Computed values

| Formula | Space group | Case | Theory | Result |
|---|---|---|---|---|
| La2Ir2Cu | C2/m | neutral Cu-on-Ir antisite defect (CuIr), 30-site supercell | optB88-vdW | density of states within about 0.4 eV of the Fermi energy 0.632 states/eV per atom |
| Mg3Sc3Rh2 | P-62m | neutral Sc-on-Mg antisite defect (ScMg), 24-site supercell | r2SCAN+SOC | density of states within about 0.4 eV of the Fermi energy 0.723 states/eV per atom |
| HfWMo2Si8 | Cmmm | neutral Si vacancy (next to 1 Hf, 4 Mo and 5 Si), 24-atom cell | HLE17 | density of states within about 0.4 eV of the Fermi energy 0.448 states/eV per atom |
| IrNi2CuAl4 | Pmm2 | - | r2SCAN meta-GGA | density of states within about 0.4 eV of the Fermi energy 0.320 states/eV per atom |
| Ta3WS6Te2 | P1 | Se substituting for S (next to 2 Ta and 1 W), 1 in 24 | rVV10 | density of states within about 0.4 eV of the Fermi energy 0.539 states/eV per atom |
| La5Pd2Al | Fmmm | Ge incorporated on the Al sublattice (GeAl), on 1 of 4 sublattice sites | HSE06 hybrid DFT | density of states within about 0.4 eV of the Fermi energy 0.850 states/eV per atom |
| Sc4GeN3 | P63/mmc | Pb substituting for Ge, 1 in 6 | HSE06 hybrid DFT | density of states within about 0.4 eV of the Fermi energy 0.162 states/eV per atom |
| TiHfCN | Pmm2 | - | r2SCAN meta-GGA | density of states within about 0.4 eV of the Fermi energy 0.273 states/eV per atom |
| Ti3Pd5 | P4/mmm | - | DFT-LDA | density of states within about 0.4 eV of the Fermi energy 0.806 states/eV per atom |
| Ta2NbW4 | Cm | - | MS-B86bl | density of states within about 0.4 eV of the Fermi energy 0.650 states/eV per atom |
| Y4AsPSe2 | P2/m | - | DFT-LDA | density of states within about 0.4 eV of the Fermi energy 0.324 states/eV per atom |
| fluorite-type PtSn2 | Fm-3m | Be incorporated on the Pt sublattice (BePt), on 1 of 8 sublattice sites | DFT (PBEsol) | density of states within about 0.4 eV of the Fermi energy 0.375 states/eV per atom |
| Cu8In3Sn | P3m1 | - | r2SCAN meta-GGA | density of states within about 0.4 eV of the Fermi energy 0.253 states/eV per atom |
| Yb3Cu4Si4 | C2/m | - | HSE06 hybrid DFT | density of states within about 0.4 eV of the Fermi energy 0.524 states/eV per atom |
| Mn2Ge | P63/mmc | - | HSE12s | density of states within about 0.4 eV of the Fermi energy 0.457 states/eV per atom; spin polarisation of the electronic states near the Fermi level -31.02 %; largest local magnetic moment (spin contribution) 4.582 μ_B |
| Y8PtGe3Te4 | R-3m | Lu incorporated on the Y sublattice (LuY) (next to 3 Ge and 3 Te), on 1 of 16 sublattice sites | DFT (PBEsol) | density of states within about 0.4 eV of the Fermi energy 0.417 states/eV per atom |